First-principles data

[PBEsol] trigonal La-Pt-Ni-In compound La2Pt3NiIn2 (space group P3m1), neutral V_In defect (next to 6 Pt), 32-atom supercell: density of states N(E) averaged over approximately EF ± 0.4 eV = 0.513 states/eV per atom
[vdW-DF-cx] tetragonal Mo-Pd-Ag compound MoPd9Ag2 (space group P4/mmm), Au_Pd defect (site 1 of 4), substituted fraction x = 1/18: density of states N(E) averaged over approximately EF ± 0.4 eV = 1.018 states/eV per atom